Simulation summary

With PBE, we obtain for ZrNi<sub>2</sub>Si<sub>2</sub> [#139] a net magnetic moment of 0.0 μB/atom.
Calculations on SrLaMnO4 [I4mm] with r²SCAN+U+rVV10 (remark: the magnetic order is undecided) yield a net magnetic moment of 0.6 μB/atom.